* NaBiV₂O₈ (C2/m), element: O: r2SCAN+U E_f(V_O) at the surface 0.67 eV
* FeTi₄Sn₃O₁₆ (C2/m), element: O, u: Fe 1.5: r2SCAN+U with 1.5 eV on Fe E_f(V_O) at the surface 0.06 eV
* Ca2Co3O8 (P2/c): r2SCAN+U E_f(V_O) at the surface 0.25 eV
* K₂NiO₂ (I4/mmm), element: O: r2SCAN+U E_f(V_O) at the surface 4.49 eV
* Ni₃GeV₄O₁₆ (P1̄), element: O, face: (1 -1 3): r2SCAN+U E_f(V_O) at the surface -0.28 eV
* Tl₂WO₆ (Aea2): r²SCAN E_f(V_O) at the surface -0.51 eV
* BaTa₂O₆ (Cmcm): r²SCAN E_f(V_O) at the surface 5.28 eV
* La₂CuAlO₆ (R3̄), element: O: r²SCAN E_f(V_O) at the surface 0.47 eV
* tetragonal WO₃ (P4/ncc), element: O: r2SCAN+U E_f(V_O) at the surface 4.03 eV
* Bi₂MgO₆ (P4₂/mnm), element: O, face: (1 0 0): r²SCAN E_f(V_O) at the surface -0.68 eV
* Gd2Th2UO10 (C2/m): r²SCAN E_f(V_O) at the surface 2.95 eV
* Sm₂Te₃O₁₂ (P3̄m1), element: O: r²SCAN E_f(V_O) at the surface 0.31 eV